Mg3P2 (Pn-3m) | rSCAN | hole effective mass (harmonic mean over directions) 0.666 m₀